First-principles data

Task: estimate the HSE06 result for Ru on Ga's site in wurtzite GaN (P63mc) (charge +2, spin 1/2, about Cs symmetry, nucleus: Ru with 4 N at 1.88 to 1.93 Å, part of the defect and with the most spin) (remark: not checked against measurements).
Answer: quadrupolar coupling constant of ruthenium-101 174 MHz and ηQ 0.05

Task: estimate the r2SCAN on HSE06 geometries result for a Ru atom occupying a Ti lattice site in rutile titanium dioxide (charge 0, spin 1, about D2h symmetry, nucleus: Ru with 6 O at 1.94 to 2.00 Å, part of the defect and with the most spin) (remark: not checked against measurements).
Answer: quadrupolar coupling constant of ruthenium-101 132 MHz

Task: estimate the HSE06 result for a Ru atom occupying an Al lattice site in sapphire (alumina) (charge 0, spin 1/2, about C3 symmetry, nucleus: Ru with 6 O at 2.00 to 2.03 Å, part of the defect and with the most spin) (remark: not checked against measurements).
Answer: quadrupolar coupling constant of ruthenium-101 214 MHz and ηQ 0.00